DFT results

crystal & theory & C$_{11}$ [GPa] & C$_{12}$ [GPa] & C$_{13}$ [GPa] & C$_{33}$ [GPa] & C$_{44}$ [GPa] & C$_{14}$ [GPa] \\
\hline
delafossite copper tantalum nitride & DFT (r2SCAN) & 390 & 97.9 & 129 & 510 & 16.8 & 0.3 \\